Computed values

Formula; Symmetry; experiment; Theory; Result
rock-salt scandium monophosphide; -; density 3.364 g/cm³ (X-ray), cohesive energy 1062 kJ/mol, or 5.503 eV per atom (heats of formation); DFT-PBE; "crystal density 3.36 g/cm³; energy relative to competing phases -407 meV atom⁻¹; cohesive energy per atom 5.32 eV atom⁻¹; N(E_F) 0.13 per eV per atom"
Pd5HgP; P4/mmm; -; DFT-r2SCAN; "crystal density 11.57 g/cm³; energy relative to competing phases -32 meV atom⁻¹; cohesive energy per atom 3.89 eV atom⁻¹; N(E_F) 0.35 per eV per atom"
Ra₂RuH₆; P-3m1; -; r²SCAN+rVV10; "crystal density 7.24 g/cm³; energy relative to competing phases 77 meV atom⁻¹; cohesive energy per atom 3.20 eV atom⁻¹"
Sr₈Mn₈O₂₁; P2/m; -; r²SCANh; crystal density 5.48 g/cm³
Ni3Sn-type lanthanum trialuminide; P6₃/mmc; density 4.12 g/cm³ (X-ray density); DFT-r2SCAN; "crystal density 4.07 g/cm³; energy relative to competing phases -33 meV atom⁻¹; cohesive energy per atom 4.17 eV atom⁻¹; N(E_F) 0.38 per eV per atom"
Ca₂NdMg₄Ge₄; Imm2; -; DFT-r2SCAN; "crystal density 4.10 g/cm³; energy relative to competing phases 56 meV atom⁻¹; N(E_F) 0.18 per eV per atom"
Be₃Te₂I₂; P-4m2; -; r²SCAN+rVV10; "crystal density 4.92 g/cm³; energy relative to competing phases 13 meV atom⁻¹; cohesive energy per atom 3.32 eV atom⁻¹"
LaIr₃B₂; P6/mmm; -; DFT-r2SCAN; "crystal density 14.70 g/cm³; cohesive energy per atom 6.99 eV atom⁻¹; N(E_F) 0.31 per eV per atom"